Crystal, Symmetry, Method, Mean density of states in a window of roughly ±0.2 eV centred on E_F [states/eV per atom], Fermi-surface average of v_F [10⁵ m/s]
BiMoN2, R-3m, LDA, 0.767, 3.735